Simulation summary

Calculations on Co3 Ga4 Ge4 Ni1 (space group No. 121) with PET-OMat-S (machine-learned potential) (remark: not the ground state) yield a G_VRH of 55.70 GPa, a Young's modulus E in the Hill approximation of 143.1 GPa, a largest normal-mode wavenumber at the simulation cell's Brillouin-zone center of 267.1 cm^-1, a ΔH_mix relative to CoGaGe (P4/nmm) and NiGaGe (P4/nmm) of 4.868 meV/atom, a VRH Poisson's ratio of 0.285 and a longitudinal sound speed in the polycrystalline material of 4.934 km s⁻¹.
With MACE-MPA-0 (machine-learned potential), we obtain for Ir3 Zn1 (space group No. 123) a G_VRH of 116.3 GPa, a Young's modulus E in the Hill approximation of 304.9 GPa, a C11 of 531.3 GPa, a C12 of 153.9 GPa, a C13 of 201.8 GPa and a C33 of 301.3 GPa.
With PET-OMAD-S (machine-learned potential), we obtain for SnSi5 (space group I-4m2) a G_VRH of 37.94 GPa, a Young's modulus E in the Hill approximation of 97.66 GPa, a C11 of 136.4 GPa, a C12 of 38.04 GPa, a C13 of 56.98 GPa and a C33 of 111.2 GPa.
Calculations on Al8 N5 P3 (space group No. 156) with PET-OMat-S (machine-learned potential) yield a G_VRH of 53.95 GPa, a Young's modulus E in the Hill approximation of 141.2 GPa, a C11 of 197.7 GPa, a C12 of 63.80 GPa, a C13 of 88.79 GPa and a C33 of 239.1 GPa.
With PET-OMAD-S (machine-learned potential), we obtain for Ba1 In1 Pd1 Zn1 (space group No. 160) a G_VRH of 14.69 GPa, a Young's modulus E in the Hill approximation of 39.89 GPa, a C11 of 82.81 GPa, a C12 of 48.91 GPa, a C13 of 28.39 GPa and a C33 of 58.88 GPa.
With SevenNet-l3i5 (machine-learned potential), we obtain for KMgTlF4 (space group I4mm) a G_VRH of 18.62 GPa, a Young's modulus E in the Hill approximation of 48.09 GPa, a C11 of 78.74 GPa, a C12 of 25.69 GPa, a C13 of 22.18 GPa and a C33 of 54.49 GPa.
With DFT (PBEsol), we obtain for O12 Sc6 Ta1 (space group No. 148) a G_VRH of 68.21 GPa, a Young's modulus E in the Hill approximation of 180.3 GPa, a C11 of 252.6 GPa, a C12 of 135.4 GPa, a C13 of 109.1 GPa and a C33 of 305.6 GPa.
Calculations on Ge1 Ta1 V1 (space group No. 69) with PET-MAD-S 1.6 (machine-learned potential) yield a G_VRH of 93.79 GPa, a Young's modulus E in the Hill approximation of 238.4 GPa, a VRH Poisson's ratio of 0.271, a longitudinal sound speed in the polycrystalline material of 5.210 km s⁻¹, an isotropic aggregate V_S of 2.921 km s⁻¹ and a θ_D^el of 389.6 K.
Calculations on Sr3PCl3 (space group Pm-3m) with PET-OMat-S (machine-learned potential) yield a G_VRH of 22.12 GPa, a Young's modulus E in the Hill approximation of 54.58 GPa, a C11 of 81.46 GPa, a C12 of 10.50 GPa, a C44 of 15.97 GPa and a VRH Poisson's ratio of 0.234.
With DFT (PBEsol), we obtain for Ir1 Mg1 Nb1 Ru1 (space group No. 216) a G_VRH of 108.8 GPa, a Young's modulus E in the Hill approximation of 280.6 GPa, a C11 of 359.6 GPa, a C12 of 153.8 GPa, a C44 of 112.9 GPa and a VRH Poisson's ratio of 0.290.
With PET-OMat-S (machine-learned potential), we obtain for Fe9 Ge1 (space group No. 12) a G_VRH of 73.90 GPa, a Young's modulus E in the Hill approximation of 188.3 GPa, a VRH Poisson's ratio of 0.274, a longitudinal sound speed in the polycrystalline material of 5.375 km s⁻¹, an isotropic aggregate V_S of 2.999 km s⁻¹ and a θ_D^el of 438.8 K.
Calculations on TaTi3Mo4 (space group Pmmm) with PET-OMat-S (machine-learned potential) yield a G_VRH of 14.18 GPa, a Young's modulus E in the Hill approximation of 41.43 GPa, a VRH Poisson's ratio of 0.461, a longitudinal sound speed in the polycrystalline material of 4.647 km s⁻¹, an isotropic aggregate V_S of 1.245 km s⁻¹ and a θ_D^el of 167.6 K.
Calculations on ordered Mg0.5Hg0.5Te (space group No. 156) with PET-MAD-S 1.6 (machine-learned potential) yield a G_VRH of 13.89 GPa, a Young's modulus E in the Hill approximation of 37.09 GPa, a C11 of 57.78 GPa, a C12 of 30.99 GPa, a C13 of 23.42 GPa and a C33 of 65.76 GPa.
With PET-OMat-S (machine-learned potential), we obtain for Au1 Ga1 Hf1 (space group No. 216) a G_VRH of 49.08 GPa, a Young's modulus E in the Hill approximation of 130.0 GPa, a C11 of 169.5 GPa, a C12 of 100.5 GPa, a C44 of 62.13 GPa and a VRH Poisson's ratio of 0.325.
With DFT (PBEsol), we obtain for Cu2 O4 Sr1 (space group No. 88) a G_VRH of 45.31 GPa, a Young's modulus E in the Hill approximation of 120.7 GPa, a C11 of 158.5 GPa, a C12 of 69.63 GPa and a C13 of 92.46 GPa.
With GFN1-xTB (tight binding), we obtain for As7 B1 Ga5 In1 (space group No. 160) a G_VRH of 26.09 GPa, a Young's modulus E in the Hill approximation of 69.09 GPa, a C11 of 96.44 GPa, a C12 of 53.25 GPa, a C13 of 40.05 GPa and a C33 of 131.5 GPa.